adsorbed Mo(CO)5 splitting into adsorbed Mo(CO)4 and CO on tetragonal MoSi2(110) with Mo/Si termination / optB88-vdW//rev-vdW-DF2 (remark: the same calculation in rev-vdW-DF2 missed its lab check; a pose with a barely broken bond is lower; the barrier may be far too high, as the path may not begin at the reactant's lowest pose; no saddle, as the path falls straight to the products) / activation energy along the proposed path, from the adsorbed reactant: 0.23 eV
TiSi2(131) surface step SiCl2F(ad) → SiCl2(ad) + F(ad) (Strukturbericht C54, Si/Ti-terminated, cell edges a < b < c) / r²SCAN+rVV10//rev-vdW-DF2 (remark: the same calculation in rev-vdW-DF2 missed its lab check; no saddle, as the path falls straight to the products; further bonds break past the saddle) / activation energy along the proposed path, from the adsorbed reactant: 0.08 eV
formation of Al(CH3)2* and Cl* from Al(CH3)2Cl* on the Al/Ir-terminated IrAl(110) slab with PF3 preadsorbed at a surface density of 2.9 nm⁻², A = 1.02 nm² / RPBE//rev-vdW-DF2 (remark: a bond is so stretched that an adsorbate may be little more than its pieces; it may split as it lands; no saddle was found on the path) / activation energy along the proposed path, from the adsorbed reactant: 0.35 eV
the reaction Al(CH3CH(CH2)CH3)3I* → Al(CH3CH(CH2)CH3)2I* + CH3CH(CH2)CH3* on Al/Cu-terminated η2-CuAl(001) (axes b < c < a) / rev-vdW-DF2 (remark: this method missed its lab check; no saddle was found on the path) / activation energy along the proposed path, from the adsorbed reactant: 0.53 eV